Calculated properties

Al4SiS4 [#9]; r²SCAN; formation energy: -0.42 eV per atom
Cd3PbS4 [Pm-3m]; HSE06; formation energy: -0.53 eV per atom
Co3Pt2Si5 [#123]; HSE06; formation energy: -0.16 eV per atom
Y2STeH2 [#164]; SevenNet-l3i5 (machine-learned potential); formation energy: -1.27 eV per atom
Ru6Al5Si [#65]; TM (remark: doubtful: it includes the strain energy of another functional's geometry); formation energy: -0.71 eV per atom
Cs2InI5 [P4/mmm]; LDA; formation energy: -1.41 eV per atom
CsLaPb2O6 [#123]; rSCAN (remark: doubtful: it includes the strain energy of another functional's geometry); formation energy: -1.80 eV per atom
Ni2In [Cmcm]; rSCAN (remark: doubtful: it includes the strain energy of another functional's geometry); formation energy: -0.04 eV per atom
NiAgGe2 [#11]; PBEsol; formation energy: -0.04 eV per atom
SrTaNiAs2 [#119]; PBEsol; formation energy: -0.63 eV per atom
ZrCuSiP [#129]; GAM; formation energy: -0.62 eV per atom
NaIn2Br3 [#71]; r²SCAN; formation energy: -1.16 eV per atom
InGeP [#186]; r2SCAN+D3(BJ) (remark: doubtful: it includes the strain energy of another functional's geometry); formation energy: 0.07 eV per atom
Hf3PtS7Se [#156]; HSE06+D3(BJ); formation energy: -1.49 eV per atom
MgP2 [Cmce]; TM; formation energy: -0.40 eV per atom
Fe2AsTe [#194]; PBEsol; formation energy: 0.08 eV per atom
Sr2Au2TiSe5 [#12]; r²SCAN; formation energy: -1.23 eV per atom
TiTaO4 [#13]; optPBE-vdW (remark: doubtful: it includes the strain energy of another functional's geometry); formation energy: -3.10 eV per atom
LiOsF6 [#148]; PBEsol; formation energy: -2.13 eV per atom
TaFe4Au [#216]; vdW-DF-C09 (remark: doubtful: it includes the strain energy of another functional's geometry); formation energy: -0.14 eV per atom
Y2WMoSi2C [#8]; LDA (remark: doubtful: it includes the strain energy of another functional's geometry); formation energy: -0.62 eV per atom
Zn5Al2 [#15]; AM05 (remark: doubtful: it includes the strain energy of another functional's geometry); formation energy: 0.07 eV per atom
Hf2NbMo3 [#166]; PBEsol; formation energy: -0.14 eV per atom
PbSb2O6 [#162]; r²SCAN; formation energy: -1.63 eV per atom
TePCl [#156]; rev-vdW-DF2; formation energy: -0.24 eV per atom
Sr5Bi2OSe [P4/mmm]; PBEsol; formation energy: -1.61 eV per atom
V2N [#136]; PET-MAD-S 1.6 (machine-learned potential); formation energy: -1.07 eV per atom; vs observed: V2N (P-31m): formation enthalpy -264.5 kJ/mol (298 K)
VSb3Se8 [#166]; rev-vdW-DF2; formation energy: -0.30 eV per atom
WAlS4 [#47]; r²SCAN; formation energy: -0.65 eV per atom
Hf2TiTe6 [C2/m]; SevenNet-0 (machine-learned potential) (remark: doubtful: it includes the strain energy of another functional's geometry); formation energy: -0.80 eV per atom
RbAuC2 [#123]; PBEsol; formation energy: 0.27 eV per atom
Sc2Hf2Pd9Pt3 [Cm]; r2SCAN-L (remark: doubtful: it includes the strain energy of another functional's geometry); formation energy: -0.91 eV per atom